Crystal; Symmetry; Theory; G-modulus [GPa]; Modulus of elasticity in tension [GPa]
orthorhombic WCuYO₆; Pna2₁; r²SCAN+U; 90; 229
tetragonal CaBaCsH₃S; I4mm; r2SCAN; 12; 30
orthorhombic Ti₄ZrPb₅O₁₅; Cmm2; r2SCAN; 46; 117
HgMn6O13; P-1; r²SCAN+U; 46; 121
monoclinic TiSb₂; C2/m; r²SCAN+rVV10; 40; 104
cubic Zn₂CuNi; Fm-3m; r2SCAN; 41; 112
hexagonal Mg₃YN₃; P6₃/mmc; r2SCAN; 95; 230
orthorhombic Nb₈Ba₃HO₁₃; Cmmm; r2SCAN; 101; 255
Li2Cr2O7; P-1; r²SCAN+rVV10; 22; 56
HfTi3Si4O16; P-4m2; r2SCAN; 110; 286
Si2O; R-3m; r2SCAN; 56; 140
trigonal VNb₂Ba₃O₉; P-3m1; r2SCAN; 99; 243
cubic SnGaPt; F-43m; r2SCAN; 26; 73
trigonal CdBaO₂; P3₁21; r²SCAN+U; 18; 50
MnO(SeO4); C2/c; r²SCAN+U+rVV10; 50; 125
tetragonal Al₂Ru₂Ti; I4/mmm; r2SCAN; 133; 327